[r²SCAN with spin–orbit coupling] trigonal Ba3Mg2Cu2Sb4 (space group P-3m1), conduction-band electrons (remark: The undoped crystal's own electrons and holes change the coefficient by 10 μV/K or more up to 10¹⁸ per cm³ at 300 K, up to 10¹⁹ at 600 K and up to 10²⁰ at 900 K, and the second set's often at heavier doping and lower temperature too. Those values, of which some even have their sign reversed, hang on the gap, and on giving electrons and holes the same relaxation time. r2SCAN usually makes a gap too narrow. HSE06 gives these bands a gap of 0.56 eV): Seebeck coefficient at 300 K (doping 1e+18 per cm³) = -544 μV/K, Seebeck coefficient at 300 K (doping 1e+19 per cm³) = -370 μV/K, Seebeck coefficient at 300 K (doping 1e+20 per cm³) = -192 μV/K, Seebeck coefficient at 300 K (doping 1e+21 per cm³) = -61 μV/K